Computed values

Within r2SCAN with HSE06 band edges, interstitial H in Rb3AuGe4 (Pmmn) (remark: further charges may be stable) is found to have a transition level above valence band (+1/-1) of 0.82 eV and a transition level below conduction band (+1/-1) of 0.49 eV.

The Hf_Si–Ga_Si center in alpha-quartz silica was studied in HSE (remark: Ga_Si–Hf_Si(0) has rearranged away from the named sites; Ga_Si–Hf_Si(-1) is lower with its parts further apart), where its transition level above valence band (0/-1) equals 1.89 eV and its transition level below conduction band (0/-1) equals 5.89 eV.

Within r²SCAN, the (011̄2) surface plane of rhombohedral Ag1 O2 Tl1 (No. 166) (top layer O, then TlAg) is found to have a surface energy of 0.53 J/m2.

Within r2SCAN with HSE06 band edges, N_O in monoclinic Nb2 O13 Se4 (No. 7) (site 2a at 0.18 0.01 0.05) is found to have a unpaired electrons (charge +3) of 0.00, a unpaired electrons (charge +2) of 1, a unpaired electrons (charge +1) of 0.00 and a unpaired electrons (charge -1) of 0.00.